* yttrium cobalt germanide (Y$_{12}$Co$_6$Ge) (space group Im$\bar{3}$, #204), dilute Ni dopant: r2SCAN ΔH$_{sol}$(Ni on Co site) -0.81 eV, enthalpy of solution of Ni substituting for Co at the solubility limit 0.01 eV, relaxation volume of Ni on the Co site -0.1 Å^3